Computed values

Q: What does r²SCAN with HSE06 band edges give for C at the O position in 2H-NiBaO3 (P63/mmc, hexagonal) (defect formation energy minimized over growth conditions) (remark: further charges may be stable)?
A: The defect formation energy E^f for a mid-gap Fermi level is 5.15 eV.

Q: What does r²SCAN+U give for Ca and Fe on each other's sites in CaFeO3 (Pnma) (charge: 0)?
A: The E_f (close antisite pair) is 2.94 eV.

Task: estimate the DFT-r2SCAN result for a (01-12) slab of rhombohedral PdGeF6 (R-3, rhombohedral) (outermost layer F, subsurface 2 F).
Answer: sphere-integrated magnetisation of the outermost palladium atoms 1.42 μB

Q: What does r²SCAN+rVV10 give for the (001) surface of Ca2GaGeP (P21/m) (ending in Ca over Ge)?
A: The scalar surface stress ½ Tr f (positive if tensile) is -0.9 N/m.

Q: What does r²SCAN with HSE06 band edges give for interstitial H in MgZnSeS (P3m1)?
A: The (+/-) defect level above the top of the valence band is 1.92 eV and the (+/-) defect level below the bottom of the conduction band is 0.94 eV.

Task: estimate the r²SCAN on a learned potential's paths result for Hg_i migration in monoclinic ordered HgGeAs0.5P1.5 (C2, monoclinic) (ion charge: 2, path: the easiest).
Answer: migration energy barrier 0.60 eV

Task: estimate the r²SCAN+rVV10 result for a (0001) slab of rhombohedral Ca2N (R-3m, rhombohedral) (outermost layer Ca, subsurface N).
Answer: specific surface energy 0.57 J/m2

Task: estimate the r²SCAN with HSE06 band edges result for antisite As on the Al sublattice in chalcopyrite Ga0.5Al0.5As (remark: further charges may be stable).
Answer: 300 K emission peak width (FWHM) for capture of a CBM electron by the +1 charge state 0.22 eV

Q: What does r²SCAN+U give for a substitutionally disordered alloy of Sr3V1.5Mn0.5O7 (I4/mmm, tetragonal)?
A: The average volume per atom is 12.6 Å³/atom.

Task: estimate the DFT-r2SCAN result for a dilute Fe solute in SmIr2Si2 (I4/mmm) (remark: it replaces Ir; with a chemical potential of -1.72 eV for the replaced atom).
Answer: impurity solution energy relative to its pure element -0.23 eV

Task: estimate the r²SCAN+rVV10 with HSE06 band edges result for Li on Cd's site in BeCdSn2As4 (I-4).
Answer: acceptor ionization energy (0/-) 0.02 eV and (0/-) defect level below the bottom of the conduction band 0.81 eV

Task: estimate the DFT-r2SCAN result for O_i migration in Rh.
Answer: migration barrier in all three dimensions 1.55 eV

Q: What does DFT-HSE06 give for a substitutionally disordered alloy of LaGa0.25Cu0.75O3 (R-3c, rhombohedral)?
A: The calculated VBM–CBM gap is 1.79 eV.

Task: estimate the r²SCAN+rVV10 with HSE06 band edges result for the Se vacancy in orthorhombic ZnErCsSe3 (Cmcm, orthorhombic) (Wyckoff site 8f, x = 0, y = 0.38, z = 0.56) (remark: further charges may be stable).
Answer: ZPL position for electron capture by a center of charge +1 1.86 eV, dFC (electron capture, initial charge state +1) 0.79 eV, average vibrational quantum for electron capture by a centre of charge +1 17 meV, Huang–Rhys factor (lower bound) for electron capture in the +1 charge state 47.6, classical electron capture barrier for charge state +1 0.36 eV and luminescence peak if a centre of charge +1 captures an electron radiatively 1.07 eV

Task: estimate the r²SCAN with HSE06 band edges result for the S vacancy in orthorhombic ordered Cd0.5Zn0.5S (Pna21, orthorhombic) (Wyckoff position 4a (0.1, 0.14, 0.61)) (remark: further charges may be stable).
Answer: 300 K emission peak width (FWHM) for capture of a CBM electron by the +1 charge state 0.53 eV

Task: estimate the DFT-r2SCAN result for a (110) slab of cubic ordered Hf0.25Ti0.75N (Pm-3m, cubic) (outermost layer half a layer of Ti2N2, subsurface HfTiN2).
Answer: scalar surface stress ½ Tr f (positive if tensile) 2.7 N/m